Computed values

r2SCAN+rVV10 predicts that O2 adsorbed on a free monolayer of MoSe2 (coverage 0.66 per nm², reacted: split into O (on Mo) and SeO (with Se from the surface, unbound), 1 O-O bond opened) (remark: not checked against measurements; other products may be lower) has a reaction energy for chemisorption from the gas, with reaction at the surface (negative = exothermic) of -1.24 eV.
r2SCAN+rVV10 predicts that an N atom (bonded to 2 H and N, and to Al of the surface) of intact adsorbed N2H4 on Al(111) (clean surface) (coverage 0.91 × 10¹⁴ cm⁻²) has a N–H bond length of 1.02 Å, an internuclear distance of the nitrogen-nitrogen bond of 1.46 Å, a length of the N-Al bond to the substrate of 2.09 Å and a vertical offset Δz from the highest non-H atom of the pre-adsorption surface of 2.4 Å.
DD-PBE0 on HSE06 geometries gives S on O's site in rutile SnO2 in P42/mnm (charge +1, spin 1/2, about C2v symmetry) (remark: this charge is never the stable one) a total spin population on the O atoms of 0.24 electrons, a total spin population on the S atoms of 0.78 electrons and a total spin population on the Sn atoms of -0.02 electrons.
HSE06 ΔSCF on r2SCAN+rVV10 geometries predicts that a C atom (bonded to 2 H and 2 C; C-C 1.52 Å) of intact adsorbed BuPO3H2 on amorphous SiO2 with 4.1 F atoms/nm² (coverage 0.69 × 10¹⁴ cm⁻²) (remark: its lab check passed, but had no case like this; one small patch, and a learned potential made the glass; the surface is metastable, as it has a lower form) has a C 1s BE (vs. E_vac of the adsorbate-free surface, one-point calibration to experiment) of 291.07 eV.
r2SCAN+rVV10 gives Co_4 on NH-terminated TiN(111), NH filling every site of the next N layer (minimum-energy configuration found, non-reacted with the surface) (remark: this method missed its lab check; rests on an intact structure that is metastable against reacting with the surface; an idealized termination) an energy released per atom on forming the adsorbed cluster from free gas-phase atoms (positive if exothermic) of 3.23 eV.
r²SCAN predicts that an O atom (bonded to 1 In and 2 Ga; 3.20 Å from the defect) at an O vacancy holding one H (charge +1; as H on metal; the missing O was bonded to 1 In and 2 Ga; nearest metals Ga at 1.6 Å, Ga at 2.0 Å, In at 2.5 Å, Ga at 3.3 Å and Ga at 3.6 Å) in amorphous In-Ga-O with In:Ga = 1:5 (remark: not checked against measurements; a learned potential made the glass; without the cell's charged background, about 0.2 eV higher per unit of positive charge; with the core hole its sign may differ) has an O 1s BE shift (initial state only) vs. mean O BE of the defect-free film of 0.10 eV and an initial-state contribution to the O 1s binding energy shift, referenced to the same atom with no defect present of 0.03 eV.
r2SCAN on HSE06 geometries predicts that a B-on-N antisite defect adjacent to a substitutional Mg impurity at the B site (B_{N}–Mg_{B}) in hexagonal BN (at the measured lattice, charge 0, spin 1/2, about C1 symmetry, nucleus: N with 3 B at 1.45 Å, 3.09 Å from the atom with the most spin) has an e²Qq/h (¹⁴N) of -0.03 MHz and a site spin magnetisation (Voronoi-cell integration) of 0.022 electrons.
r2SCAN+rVV10//rev-vdW-DF2 predicts that CH2N on a ScSi(010) surface terminated by both Sc and Si atoms (indexed with c < a < b) (remark: the same calculation in rev-vdW-DF2 missed its lab check) has a formation energy E_f with respect to gaseous CH4, NH3 and H2 of 1.09 eV.
r²SCAN predicts that Co on In's site in bixbyite In2O3 in Ia-3 (on the In site with 6 O neighbours at a mean 2.18 Å, net spin 4 μB at charge 0 and 3 μB at charge -1) (remark: the spin is unsure; a lower electronic state was found; one charge would lose its carrier to a band; from an extrapolated curve; such values missed their lab check) has a ΔE_rel at q = -1, initial geometry q = 0 of 0.61 eV and a SHR in charge state -1, from the geometry of charge state 0 of 11.
HSE06 predicts that interstitial H near Si3N4 on polar Al0.25Ga0.75N faces (2.0 Å into Al0.25Ga0.75N from interface 2, N face (000-1) of Al0.25Ga0.75N against Si3N4, bonded to 1 N at charge +1 and to 3 Al at charge -1) (remark: one site in one model; this method missed its lab check) has an effective correlation energy U for defect charge q = 0 of -2.66 eV.
r2SCAN with half a core hole predicts that an O atom (of a hydroxyl; neighbours Ga at 1.87 Å (which has 4 O), Ga at 2.22 Å (5 O); H at 0.969 Å; 0.97 Å from the defect) at interstitial H (charge +1; as a hydroxyl; nearest metals Ga at 2.4 Å, Ga at 2.7 Å, Ga at 3.1 Å, Ga at 3.3 Å and Ga at 3.3 Å) in amorphous Ga2O3 (1 eV broadening, energy scale calibrated to ZnO's measured peak) (remark: such values missed their lab check; a learned potential made the glass) has an E_onset (O K-edge, σ = 0.25 Mb) of 533.94 eV, an E_centroid (O K-edge XAS, 528–548 eV) of 540.04 eV, a photon energy of the 1st of 4 absorption maxima at the oxygen K edge of 536.6 eV, an O K-edge absorption peak energy (2nd of 4 peaks) of 538.7 eV, an O K-edge XAS peak energy E_peak (3rd of 4) of 540.5 eV and an O K-edge XAS peak position (4th of 4 peaks) of 545.4 eV.
r2SCAN ΔSCF on r2SCAN+rVV10 geometries gives a C atom (in C2H5Zn; bonded to 3 H and C) of the adsorbed product of the step ZnEt2 → ZnEt* + Et* on Ni(111) (clean surface) (coverage 1.20 × 10¹⁴ cm⁻²) (remark: its lab check passed, but had no case like this; the product may have lower forms; the hole is probably overscreened in this small cell; a charge-transfer final state, so the main line may lie higher) a C 1s binding energy (referenced to the Fermi level, calibrated to one measured line) of 284.28 eV.
harmonic transition-state theory on rev-vdW-DF2 predicts that the reaction HI* → H* + I* on Al-terminated γ-TiAl(110) precovered with 7.3 I per nm² (slab cell with a surface area of 1.37 nm²) (remark: this method missed its lab check on clean surfaces' barriers; the layer has a lower arrangement that the search missed; the surface itself rearranges; counts from the reactant's rearranged layer; the search may have missed a lower arrangement of the layer; may include a further rebuilding of the surface) has a log10 of the reactive sticking coefficient at 300 °C, neglecting site blocking by the layer of -3.2.
PBEsol + harmonic transition-state theory on rescaled r2SCAN geometries and vibrations predicts that interstitial Cl (Cl_{i}) diffusion in tetragonal Ti2N in #136 (parallel to [001], the direction of highest diffusivity, in 1 bar HCl + 1 bar H2, treated as a dilute solid solution with no compound phases, at equilibrium Cl replaces one N and pushes it off its site) (remark: not checked against measurements; the lowest interstitial has a host atom off its site, which may take a high barrier to reach; in the undisturbed crystal it would dissolve less, bind to vacancies more strongly and perhaps move faster; one saddle of the network is mostly a move of host atoms, with an assumed prefactor; reaching this path from the most stable site may cost more) has a log₁₀[Φ/(atoms m⁻¹ s⁻¹)] at 100 °C of -18.6, a log₁₀[Φ/(atoms m⁻¹ s⁻¹)] at 400 °C of -2.9 and a log₁₀[Φ/(atoms m⁻¹ s⁻¹)] at 800 °C of 4.4.
HISS predicts that an H at an O vacancy site in amorphous In W oxide with In and W in the atomic ratio 5:1 (averaged over sites) (remark: a learned potential made the glass; not checked against measurements; in r2SCAN it would probably ionise first at some sites) has a lowest saddle-point energy relative to the metal-bound H state for a single hop to a hydroxyl, q = +1 of 1.34 eV and a lowest Em for one H jump from metal to metal, charge +1 of 1.35 eV.
PBEsol ΔSCF on r2SCAN+rVV10 geometries predicts that a Cl atom (in Cl3Ti; bonded to Ti; accepting an H bond from S; one of 3 alike) of the adsorbed product of the step S-H* + TiCl4 → S-TiCl3* + HCl on (2×1)-reconstructed Ge(100) surface with one Ge–SH and one Ge–H per dimer, all Ge–SH on the same side of the row (coverage 0.78 × 10¹⁴ cm⁻²) (remark: its lab check passed, but had no case like this; the product may have lower forms; less sure, as electrons probably drifted into a level that the hole pulls down) has a Cl 2p3/2 BE (vs. E_vac of the adsorbate-free surface, one-point calibration to experiment) of 204.09 eV.